{"compound": "Sn2PbBaO6", "space_group": "Pmm2", "system": "neutral Ba antisite on the Pb site, vs. pure elements, 40 atoms/cell", "method": "WC", "remark": "doubtful: it includes the strain energy of another functional's geometry", "defect formation enthalpy ΔHf [eV]": -4.59}
{"compound": "NbNi2", "space_group": "Cmcm", "system": "(100) surface, 7.8 Å film", "method": "vdW-DF3-opt1", "computed band gap [eV]": 0.00}
{"compound": "Mo2SeTe3", "space_group": "Cm", "system": "two-dimensional structure, 1L", "method": "HISS", "CBM effective mass [m_e]": 0.51}
{"compound": "(0001) Co2Fe5 surface", "space_group": "R-3m", "system": "d_slab = 11.3 Å", "method": "EAM (force field)", "surface energy σ [J/m²]": 1.97}
{"compound": "PtSrBaGe", "space_group": "R3m", "system": "Ga atom occupying a Ge lattice site, on 1 of 7 sublattice sites", "method": "PBEsol+SOC", "substitution energy [eV]": 0.29}
{"compound": "YAg2In", "space_group": "Fm-3m", "method": "GGA-PBEsol", "electronic DOS in a window of about ±0.4 eV centered on the Fermi energy [states/eV per atom]": 0.385}
{"compound": "SnGe5Si8", "space_group": "R3m", "system": "neutral H interstitial, calculated in a cell of 42 atoms", "method": "GFN1-xTB (tight binding)", "electronic DOS in a window of about ±0.4 eV centered on the Fermi energy [states/eV per atom]": 0.162}
{"compound": "VTi2C", "space_group": "P6_3/mmc", "method": "HSEsol", "electronic DOS in a window of about ±0.2 eV centered on the Fermi energy [states/eV per atom]": 0.718}